Relaxed structures from a DFT study of Co on Ge's site at the perfect screw dislocation in Ge (Fd-3m)

They can include metastable forms and reference structures, such as a clean host or a free molecule. Learned potentials proposed many of the starting structures, and made any amorphous part.

The defect in the dipole's cell (CoGe575, net moment 1 μB), relaxed in r2SCAN:
576
Lattice="21.2816 -19.7002 2.0054 20.7081 19.7002 -2.014 0 0 16.0607" pbc="T T T"
Ge 30.175 10.251 -1.011
Ge 27.839 9.481 -0.779
Ge 13.864 6.9 -0.654
Ge 13.867 9.359 -0.717
Ge 25.522 6.195 -0.563
Ge 16.184 10.205 -0.578
Ge 23.174 10.287 -0.569
Ge 25.487 13.592 -0.612
Ge 18.553 6.137 -0.486
Ge 20.868 6.982 -0.477
Ge 20.856 9.443 -0.523
Ge 16.184 12.666 -0.547
Ge 23.166 12.749 -0.518
Ge 18.499 13.508 -0.473
Ge 18.587 3.678 -0.339
Ge 18.475 15.967 -0.338
Ge 20.781 16.822 -0.318
Ge 20.716 19.278 -0.062
Ge 14.191 -0.476 0.049
Ge 16.45 0.374 -0.029
Ge 40.812 0.406 -0.004
Ge 5.836 0.473 0.082
Ge 30.068 0.55 0.288
Ge 25.751 -3.666 0.42
Ge 14.119 -2.942 0.373
Ge 5.711 2.922 0.374
Ge 36.074 3.624 0.392
Ge 33.76 2.758 0.518
Ge 28.069 -2.818 0.563
Ge 8.044 3.671 0.632
Ge 11.829 -6.298 0.742
Ge 11.838 -3.878 0.665
Ge 8.039 6.151 0.739
Ge 30.46 -6.972 0.88
Ge 31.35 6.97 0.872
Ge 31.358 9.431 0.945
Ge 30.459 -9.44 0.963
Ge 10.347 9.417 1.023
Ge 9.474 -6.988 1.078
Ge 10.355 6.95 1.098
Ge 32.774 -6.169 1.235
Ge 28.996 6.278 1.211
Ge 12.687 10.191 1.246
Ge 32.774 -3.69 1.336
Ge 28.986 3.858 1.292
Ge 26.678 10.29 1.282
Ge 26.675 12.759 1.343
Ge 7.065 -2.774 1.435
Ge 12.752 2.796 1.407
Ge 15.05 6.104 1.401
Ge 17.361 9.401 1.444
Ge 24.35 9.473 1.421
Ge 15.009 13.482 1.449
Ge 22.042 6.168 1.538
Ge 17.369 6.94 1.495
Ge 24.357 7.012 1.456
Ge 19.678 10.244 1.485
Ge 19.667 12.703 1.528
Ge 21.981 13.547 1.515
Ge 4.75 -3.639 1.557
Ge 35.106 -2.939 1.588
Ge 26.708 2.919 1.588
Ge 15.071 3.641 1.553
Ge 10.754 -0.569 1.674
Ge 19.762 2.855 1.705
Ge 22.068 3.707 1.679
Ge 21.949 16.006 1.659
Ge 34.984 -0.49 1.875
Ge 26.632 0.455 1.915
Ge 17.544 -0.458 2.041
Ge 24.376 -0.401 1.999
Ge 2.29 0.437 1.979
Ge 12.972 0.367 1.965
Ge 19.844 0.399 1.988
Ge 37.301 0.375 1.979
Ge 6.973 -0.339 2.113
Ge 20.039 -16.839 2.267
Ge 22.345 -15.984 2.288
Ge 22.236 -3.705 2.313
Ge 17.6 -2.918 2.287
Ge 37.257 2.823 2.349
Ge 22.317 -13.526 2.426
Ge 19.954 -7.008 2.449
Ge 15.291 -3.758 2.384
Ge 24.541 -2.848 2.357
Ge 4.538 3.744 2.388
Ge 17.659 -12.768 2.47
Ge 24.631 -12.684 2.516
Ge 17.646 -10.305 2.518
Ge 19.964 -9.467 2.489
Ge 15.306 -6.215 2.523
Ge 22.27 -6.163 2.466
Ge 15.337 -13.607 2.56
Ge 24.622 -10.224 2.568
Ge 26.95 -6.924 2.634
Ge 10.627 -2.895 2.612
Ge 12.985 -9.499 2.727
Ge 26.94 -9.382 2.701
Ge 12.992 -7.048 2.737
Ge 29.309 -3.656 2.7
Ge 32.547 3.639 2.656
Ge 29.289 -6.13 2.824
Ge 9.198 3.007 2.766
Ge 32.544 6.108 2.797
Ge 30.096 0.593 2.931
Ge 9.103 0.597 3.048
Ge 30.178 10.265 3.013
Ge 33.977 -7.055 3.24
Ge 8.301 -6.131 3.159
Ge 30.196 3.003 3.213
Ge 11.546 6.112 3.176
Ge 8.316 -3.656 3.279
Ge 11.551 3.641 3.318
Ge 27.845 7.019 3.284
Ge 13.861 9.396 3.303
Ge 27.846 9.48 3.27
Ge 31.619 -2.894 3.365
Ge 13.87 6.929 3.367
Ge 16.187 10.213 3.436
Ge 23.172 10.278 3.444
Ge 25.484 13.579 3.391
Ge 18.546 6.13 3.526
Ge 25.523 6.2 3.461
Ge 20.862 6.976 3.534
Ge 20.854 9.436 3.489
Ge 16.179 12.673 3.468
Ge 23.165 12.739 3.494
Ge 18.494 13.517 3.544
Ge 36.279 -3.759 3.592
Ge 3.544 -2.835 3.626
Ge 16.264 2.816 3.62
Ge 25.541 3.741 3.591
Ge 38.586 -2.913 3.692
Ge 23.236 2.89 3.71
Ge 18.576 3.668 3.671
Ge 18.469 15.978 3.682
Ge 20.775 16.828 3.703
Ge 38.533 -0.454 3.931
Ge 27.968 -0.346 3.866
Ge 3.378 -0.39 3.979
Ge 21.006 -0.427 4.027
Ge 16.311 0.368 3.992
Ge 23.288 0.434 3.995
Ge 33.964 0.369 4.01
Ge 40.834 0.4 3.982
Ge 20.693 19.284 3.983
Ge 13.991 -0.493 4.1
Ge 5.636 0.461 4.064
Ge 23.519 -16.81 4.268
Ge 18.861 -16.026 4.31
Ge 18.77 -3.747 4.314
Ge 21.072 -2.886 4.291
Ge 31.75 -0.57 4.304
Ge 21.156 -12.72 4.447
Ge 25.741 -3.647 4.432
Ge 14.116 -2.941 4.389
Ge 5.707 2.925 4.391
Ge 36.065 3.642 4.421
Ge 18.836 -13.565 4.458
Ge 25.796 -13.499 4.53
Ge 21.114 -10.258 4.519
Ge 16.475 -9.495 4.541
Ge 16.481 -7.036 4.517
Ge 23.444 -6.965 4.505
Ge 18.802 -6.212 4.463
Ge 28.056 -2.781 4.547
Ge 14.164 -12.79 4.617
Ge 23.439 -9.429 4.566
Ge 25.763 -6.116 4.594
Ge 11.782 -3.69 4.642
Ge 33.747 2.797 4.567
Ge 28.12 -12.687 4.704
Ge 14.162 -10.335 4.684
Ge 28.104 -10.231 4.73
Ge 11.785 -6.17 4.746
Ge 7.988 3.86 4.687
Ge 7.995 6.28 4.771
Ge 30.461 -6.989 4.901
Ge 31.359 6.95 4.877
Ge 30.442 -9.449 4.982
Ge 10.36 9.426 5.035
Ge 31.361 9.417 4.957
Ge 9.469 -6.968 5.106
Ge 10.352 6.965 5.106
Ge 32.818 -6.3 5.235
Ge 29.043 6.15 5.241
Ge 32.828 -3.879 5.31
Ge 29.044 3.67 5.347
Ge 12.69 10.21 5.288
Ge 26.66 10.315 5.296
Ge 7.075 -2.816 5.416
Ge 15.049 6.089 5.414
Ge 24.344 9.473 5.438
Ge 26.659 12.772 5.363
Ge 12.763 2.758 5.454
Ge 17.369 6.935 5.51
Ge 24.348 7.012 5.473
Ge 17.361 9.399 5.457
Ge 19.681 10.242 5.497
Ge 19.672 12.705 5.539
Ge 15.014 13.485 5.473
Ge 21.989 13.552 5.527
Ge 4.756 -3.659 5.559
Ge 35.108 -2.94 5.602
Ge 26.71 2.919 5.605
Ge 15.08 3.621 5.572
Ge 22.033 6.171 5.552
Ge 9.071 0.551 5.689
Ge 19.754 2.857 5.715
Ge 22.059 3.712 5.69
Ge 21.96 16.014 5.67
Ge 35.185 -0.475 5.923
Ge 26.832 0.469 5.896
Ge 17.538 -0.461 6.003
Ge 6.855 -0.388 5.977
Ge 24.513 -0.395 6.008
Ge 2.285 0.441 6.048
Ge 19.82 0.4 5.975
Ge 37.443 0.377 6.002
Ge 12.855 0.323 6.129
Ge 20.045 -16.846 6.277
Ge 22.349 -15.997 6.296
Ge 22.246 -3.706 6.334
Ge 17.592 -2.917 6.289
Ge 15.287 -3.766 6.401
Ge 24.556 -2.844 6.384
Ge 37.279 2.825 6.353
Ge 4.537 3.749 6.399
Ge 22.31 -13.537 6.455
Ge 17.653 -12.756 6.489
Ge 24.622 -12.683 6.532
Ge 17.662 -10.295 6.524
Ge 19.966 -7.063 6.479
Ge 15.309 -6.224 6.532
Ge 22.268 -6.172 6.496
Ge 15.338 -13.599 6.587
Ge 24.572 -10.224 6.619
Ge 20.011 -9.549 6.617
Ge 26.942 -6.956 6.641
Ge 9.199 2.875 6.632
Ge 12.986 -9.499 6.715
Ge 26.924 -9.42 6.721
Ge 12.985 -7.039 6.701
Ge 29.268 -3.664 6.683
Ge 32.509 3.639 6.704
Ge 29.269 -6.136 6.832
Ge 10.629 -3.022 6.775
Ge 32.528 6.114 6.824
Ge 31.72 -0.615 6.945
Ge 30.177 10.251 7.022
Ge 10.725 -0.613 7.061
Ge 8.28 -6.126 7.184
Ge 31.621 -3.025 7.233
Ge 11.527 6.108 7.182
Ge 27.836 7.03 7.248
Ge 33.974 -7.033 7.306
Ge 8.277 -3.657 7.328
Ge 11.511 3.634 7.301
Ge 13.87 9.361 7.311
Ge 27.841 9.481 7.253
Ge 30.199 2.876 7.377
Ge 13.866 6.902 7.375
Ge 16.187 10.207 7.449
Ge 25.487 13.593 7.419
Ge 18.554 6.138 7.544
Ge 25.523 6.195 7.468
Ge 20.857 9.444 7.507
Ge 23.175 10.287 7.461
Ge 16.186 12.668 7.483
Ge 23.166 12.75 7.512
Ge 36.278 -3.757 7.605
Ge 3.565 -2.837 7.631
Ge 16.282 2.823 7.646
Ge 25.537 3.737 7.609
Ge 20.868 6.983 7.553
Ge 18.501 13.511 7.557
Ge 38.582 -2.906 7.718
Ge 23.229 2.892 7.715
Ge 18.587 3.679 7.69
Ge 18.476 15.971 7.692
Ge 20.782 16.828 7.712
Ge 33.85 0.325 7.875
Ge 38.532 -0.451 8
Ge 3.519 -0.385 8.001
Ge 20.983 -0.425 8.013
Ge 27.852 -0.388 8.03
Ge 16.45 0.376 7.999
Ge 23.284 0.433 7.96
Ge 40.813 0.412 8.025
Ge 20.717 19.286 7.969
Ge 14.191 -0.477 8.08
Ge 5.838 0.476 8.112
Ge 23.511 -16.798 8.296
Ge 18.874 -16.015 8.316
Ge 18.762 -3.736 8.316
Ge 21.066 -2.88 8.298
Ge 30.069 0.55 8.319
Ge 21.142 -12.582 8.411
Ge 14.119 -2.941 8.404
Ge 5.712 2.925 8.401
Ge 36.078 3.631 8.421
Ge 18.867 -13.551 8.456
Ge 25.797 -13.492 8.55
Co 21.153 -10.263 8.502
Ge 16.48 -7.039 8.533
Ge 23.455 -6.995 8.519
Ge 18.799 -6.2 8.46
Ge 25.75 -3.667 8.45
Ge 33.762 2.761 8.548
Ge 14.153 -12.775 8.636
Ge 16.493 -9.501 8.557
Ge 23.328 -9.461 8.631
Ge 25.769 -6.13 8.609
Ge 28.07 -2.817 8.594
Ge 14.159 -10.307 8.701
Ge 11.839 -3.878 8.696
Ge 8.045 3.674 8.662
Ge 28.114 -12.664 8.769
Ge 28.12 -10.21 8.767
Ge 11.831 -6.298 8.774
Ge 8.042 6.154 8.767
Ge 30.461 -6.972 8.908
Ge 31.354 6.971 8.902
Ge 30.459 -9.439 8.991
Ge 10.358 9.42 9.049
Ge 31.364 9.432 8.978
Ge 9.476 -6.987 9.11
Ge 10.358 6.952 9.126
Ge 28.999 6.28 9.242
Ge 32.776 -6.168 9.265
Ge 28.989 3.86 9.323
Ge 12.695 10.193 9.272
Ge 26.678 10.291 9.312
Ge 32.775 -3.688 9.366
Ge 12.752 2.797 9.437
Ge 15.05 6.106 9.431
Ge 26.675 12.76 9.373
Ge 7.065 -2.773 9.465
Ge 17.37 6.942 9.524
Ge 24.357 7.013 9.486
Ge 17.361 9.402 9.474
Ge 24.35 9.473 9.451
Ge 19.678 10.245 9.514
Ge 15.012 13.485 9.479
Ge 21.981 13.55 9.544
Ge 4.749 -3.637 9.588
Ge 35.108 -2.936 9.619
Ge 26.71 2.922 9.619
Ge 15.071 3.643 9.583
Ge 22.042 6.169 9.568
Ge 19.668 12.705 9.558
Ge 10.755 -0.568 9.703
Ge 19.762 2.856 9.734
Ge 22.068 3.707 9.709
Ge 21.949 16.009 9.689
Ge 34.986 -0.486 9.905
Ge 26.636 0.458 9.945
Ge 24.378 -0.396 10.029
Ge 12.972 0.368 9.995
Ge 19.844 0.4 10.017
Ge 37.304 0.38 10.01
Ge 2.287 0.455 10.004
Ge 17.544 -0.457 10.068
Ge 6.974 -0.337 10.142
Ge 20.041 -16.828 10.295
Ge 22.337 -15.951 10.306
Ge 22.242 -3.696 10.342
Ge 17.6 -2.917 10.31
Ge 22.299 -13.473 10.417
Ge 20.079 -9.48 10.405
Ge 15.291 -3.76 10.413
Ge 24.546 -2.842 10.387
Ge 37.26 2.829 10.377
Ge 4.542 3.748 10.415
Ge 17.671 -12.75 10.481
Ge 24.625 -12.667 10.545
Ge 17.719 -10.287 10.529
Ge 19.969 -7.015 10.475
Ge 15.309 -6.218 10.547
Ge 22.274 -6.153 10.487
Ge 15.348 -13.599 10.588
Ge 24.648 -10.204 10.577
Ge 10.627 -2.894 10.642
Ge 26.964 -9.376 10.738
Ge 26.961 -6.92 10.662
Ge 29.314 -3.652 10.73
Ge 32.55 3.642 10.685
Ge 12.993 -9.499 10.758
Ge 12.995 -7.048 10.768
Ge 9.199 3.009 10.795
Ge 32.55 6.111 10.827
Ge 29.298 -6.124 10.855
Ge 30.099 0.596 10.962
Ge 30.178 10.266 11.042
Ge 9.103 0.598 11.077
Ge 8.301 -6.13 11.189
Ge 30.199 3.005 11.243
Ge 11.547 6.114 11.205
Ge 33.981 -7.053 11.27
Ge 8.316 -3.655 11.309
Ge 11.551 3.643 11.347
Ge 27.846 7.02 11.314
Ge 13.862 9.397 11.334
Ge 27.846 9.481 11.299
Ge 31.623 -2.891 11.396
Ge 13.871 6.931 11.397
Ge 25.482 13.581 11.419
Ge 25.524 6.202 11.491
Ge 20.852 9.437 11.519
Ge 16.187 10.214 11.466
Ge 23.17 10.279 11.474
Ge 16.179 12.673 11.498
Ge 23.163 12.741 11.523
Ge 36.282 -3.756 11.622
Ge 16.263 2.816 11.65
Ge 25.542 3.744 11.621
Ge 18.545 6.13 11.556
Ge 20.862 6.976 11.564
Ge 18.494 13.518 11.574
Ge 38.588 -2.909 11.723
Ge 3.542 -2.829 11.653
Ge 23.237 2.894 11.74
Ge 18.575 3.669 11.702
Ge 18.469 15.978 11.712
Ge 20.774 16.829 11.733
Ge 27.971 -0.343 11.897
Ge 38.536 -0.45 11.961
Ge 3.376 -0.38 12.005
Ge 16.311 0.368 12.021
Ge 23.29 0.439 12.025
Ge 33.968 0.373 12.041
Ge 40.835 0.408 12.013
Ge 20.693 19.284 12.012
Ge 13.99 -0.492 12.13
Ge 21.007 -0.421 12.056
Ge 5.637 0.463 12.093
Ge 23.516 -16.784 12.293
Ge 18.864 -16.015 12.338
Ge 18.772 -3.733 12.334
Ge 21.075 -2.877 12.317
Ge 31.753 -0.566 12.334
Ge 14.115 -2.941 12.417
Ge 5.71 2.927 12.419
Ge 18.84 -13.553 12.473
Ge 25.803 -13.494 12.549
Ge 21.156 -12.7 12.463
Ge 21.139 -10.237 12.503
Ge 16.485 -7.032 12.543
Ge 23.456 -6.959 12.52
Ge 18.799 -6.194 12.475
Ge 25.746 -3.642 12.461
Ge 36.07 3.648 12.451
Ge 14.173 -12.786 12.643
Ge 16.508 -9.491 12.556
Ge 23.468 -9.425 12.578
Ge 25.774 -6.11 12.622
Ge 28.062 -2.777 12.577
Ge 33.752 2.802 12.598
Ge 28.126 -12.683 12.732
Ge 14.184 -10.331 12.708
Ge 11.781 -3.69 12.672
Ge 7.99 3.861 12.717
Ge 28.138 -10.226 12.756
Ge 11.785 -6.169 12.774
Ge 7.999 6.281 12.798
Ge 30.469 -6.986 12.932
Ge 31.359 6.951 12.905
Ge 30.464 -9.447 13.01
Ge 31.362 9.417 12.983
Ge 9.469 -6.968 13.136
Ge 10.354 6.967 13.136
Ge 10.366 9.427 13.069
Ge 32.822 -6.297 13.265
Ge 32.832 -3.877 13.341
Ge 29.043 6.151 13.271
Ge 12.693 10.21 13.32
Ge 26.658 10.317 13.325
Ge 7.074 -2.815 13.446
Ge 29.045 3.672 13.377
Ge 15.048 6.089 13.444
Ge 26.657 12.774 13.391
Ge 12.762 2.759 13.484
Ge 17.367 6.934 13.541
Ge 24.348 7.013 13.503
Ge 17.359 9.398 13.488
Ge 24.343 9.473 13.467
Ge 19.679 10.242 13.528
Ge 15.013 13.485 13.503
Ge 4.754 -3.656 13.586
Ge 35.11 -2.938 13.632
Ge 26.712 2.921 13.635
Ge 15.079 3.62 13.603
Ge 22.033 6.172 13.582
Ge 19.671 12.704 13.569
Ge 21.988 13.551 13.557
Ge 9.071 0.55 13.719
Ge 19.754 2.858 13.745
Ge 22.059 3.713 13.721
Ge 21.959 16.012 13.699
Ge 26.834 0.472 13.926
Ge 17.538 -0.46 14.032
Ge 35.187 -0.475 13.954
Ge 6.854 -0.387 14.007
Ge 24.515 -0.39 14.038
Ge 19.82 0.401 14.005
Ge 37.444 0.378 14.033
Ge 2.285 0.44 14.078
Ge 12.854 0.323 14.159
Ge 20.046 -16.837 14.304
Ge 22.35 -15.984 14.328
Ge 17.591 -2.917 14.318
Ge 15.286 -3.763 14.43
Ge 22.25 -3.691 14.361
Ge 24.562 -2.836 14.412
Ge 37.28 2.823 14.384
Ge 4.538 3.743 14.43
Ge 22.324 -13.523 14.463
Ge 17.664 -12.753 14.511
Ge 19.977 -9.45 14.529
Ge 19.965 -6.993 14.496
Ge 22.283 -6.151 14.506
Ge 15.345 -13.591 14.617
Ge 24.64 -12.688 14.558
Ge 17.659 -10.291 14.563
Ge 24.635 -10.229 14.604
Ge 15.305 -6.223 14.556
Ge 12.988 -9.499 14.737
Ge 26.96 -9.417 14.738
Ge 12.983 -7.039 14.73
Ge 26.951 -6.951 14.669
Ge 29.272 -3.662 14.714
Ge 9.198 2.874 14.663
Ge 32.508 3.638 14.735
Ge 10.628 -3.022 14.805
Ge 29.274 -6.133 14.861
Ge 32.526 6.113 14.853
Ge 31.72 -0.615 14.975
Ge 10.724 -0.613 15.092
Ge 8.279 -6.126 15.214
Ge 11.525 6.106 15.213
Ge 33.975 -7.032 15.338
Ge 31.622 -3.024 15.263
Ge 11.51 3.632 15.332
Ge 27.835 7.03 15.278
Ge 8.276 -3.657 15.358
Ge 30.198 2.875 15.407
Ge 36.278 -3.758 15.635
Ge 25.536 3.738 15.639
Ge 38.581 -2.909 15.748
Ge 3.565 -2.84 15.661
Ge 16.282 2.822 15.676
Ge 23.229 2.892 15.746
Ge 33.849 0.323 15.905
Ge 38.53 -0.456 16.03
Ge 3.518 -0.391 16.03
Ge 20.983 -0.424 16.044
Ge 23.283 0.434 15.99
Ge 27.852 -0.389 16.061
Ge 23.513 -16.802 16.324
Ge 21.065 -2.878 16.329
Ge 18.875 -16.017 16.35
Ge 18.759 -3.728 16.35
Ge 18.84 -13.559 16.494
Ge 21.155 -12.718 16.483
Ge 21.144 -10.261 16.539
Ge 23.45 -6.962 16.543
Ge 18.785 -6.188 16.493
Ge 25.805 -13.498 16.579
Ge 16.476 -9.491 16.588
Ge 23.46 -9.422 16.597
Ge 16.47 -7.031 16.563
Ge 25.771 -6.128 16.635
Ge 14.151 -12.776 16.666
Ge 14.148 -10.308 16.727
Ge 28.119 -12.665 16.799
Ge 28.122 -10.212 16.8
